Ru (P6₃/mmc), (0001) cleavage through a layer of interstitial F, Γ_F = 3.95 nm⁻² (1 per 4 primitive 2D cells), cell charge q = 0, cleaved between atomic planes spaced by 2.13 Å / r²SCAN+rVV10 on r²SCAN geometries (remark: not checked against measurements) / change in relaxed work of separation per F atom (bulk-to-surface segregation energy, negative if embrittling): -5.93 eV / relative change in relaxed work of separation with respect to the pure crystal: -57.5 % / relaxed work of separation W_sep (both surfaces combined): 2.78 J m⁻²